{"compound": "a-InGaZnO4 obtained at a quenching rate of 3 K ps⁻¹", "system": "O atom (of a hydroxyl; neighbours Ga at 2.03 Å (which has 5 O), In at 2.26 Å (6 O), Zn at 2.38 Å (5 O); H at 0.968 Å; 0.97 Å from the defect) at interstitial H (charge +1; as a hydroxyl; nearest metals Ga at 2.5 Å, Zn at 2.7 Å, Zn at 2.7 Å, In at 2.8 Å and Zn at 2.8 Å)", "method": "r2SCAN ΔSCF", "remark": "a learned potential made the glass; without the cell's charged background, about 0.2 eV higher per unit of positive charge", "ΔEB(O 1s) with respect to the pristine-film O average [eV]": 1.50}